Simulation summary

Pd2MoTa in Cmmm, no. 65 by PET-OMAD-S (machine-learned potential) → formation energy -0.18 eV per atom
Li2KAs in Pmmn, no. 59 by HSE06 hybrid DFT → formation energy -0.68 eV per atom
YRu2Ga2B in P4/mmm by HSE06 hybrid DFT (remark: doubtful: it includes the strain energy of another functional's geometry) → formation energy -0.75 eV per atom
Sn2Ti in I4/mcm, no. 140 by DFT-LDA (remark: doubtful: it includes the strain energy of another functional's geometry) → formation energy -0.27 eV per atom
AlYTe3 in P21/m, no. 11 by SCAN (remark: doubtful: it includes the strain energy of another functional's geometry) → formation energy -0.98 eV per atom
Ga4WHf in F-43m, no. 216 by r2SCAN meta-GGA → formation energy 0.06 eV per atom
Zr5CN4 in P-6m2, no. 187 by vdW-DF-cx → formation energy -1.51 eV per atom
ordered Hg0.4Cd0.6S0.6Te0.4 in R3m, no. 160 by DFT (PBEsol) → formation energy -0.36 eV per atom
AgBa2TlI6 in R3 by r2SCAN+D4 → formation energy -1.60 eV per atom
SnAg2MgTe4 in I-42m, no. 121 by DFT (PBEsol) → formation energy -0.26 eV per atom
BeCd2MgS4 in Pm, no. 6 by SevenNet-0 (machine-learned potential) → formation energy -0.85 eV per atom
In2Au2Y in I4/mmm, no. 139 by PET-OMat-S (machine-learned potential) → formation energy -0.51 eV per atom